Calculated properties

r2SCAN meta-GGA run on Ti4ZnGa5(100) surface (P4/m) finished: specific surface energy = 1.71 J m⁻²
r2SCAN meta-GGA run on Fe3Co4(112) surface (I4/mmm) finished: specific surface energy = 2.88 J m⁻²